amorphous InGaZnO4 of low density (5.24 g/cm³), O atom (neighbours Ga at 1.86 Å (which has 4 O), Zn at 1.95 Å (4 O), In at 2.11 Å (5 O)), defect-free, quenched sample 1, 1 eV broadening, energy scale calibrated to ZnO's measured peak by r²SCAN with a full core hole (remark: not checked against measurements; a learned potential made the glass) -> peak cross-section of the O K-edge absorption (1st of 3 peaks) 0.92 Mb, peak cross-section of the O K-edge absorption (2nd of 3 peaks) 0.92 Mb, peak cross-section of the O K-edge absorption (3rd of 3 peaks) 0.38 Mb